Computed values

According to PBEsol, orthorhombic lithium metaniobate (space group Pna2_1) has an E_f of -2.65 eV/atom. When LiNbO3 (R3c) is measured, the formation enthalpy is -1338 kJ/mol. According to MACE-MPA-0 (machine-learned potential), RuNiAgAl2 (space group I4mm) (remark: without LO-TO splitting) has a highest phonon wavenumber at q = 0 (without LO–TO splitting) of 290 cm-1.